DFT results

| Crystal | Symmetry | Functional | Refractive index at 589 nm (at 43° from c) | Refractive index at 589 nm (along b) | Refractive index at 589 nm (at 46° from a) |
|---|---|---|---|---|---|
| UK₂O₂F₄ | C2/m, No. 12 | r2SCAN shifted to the HSE06 gap | 1.52 | 1.55 | 1.70 |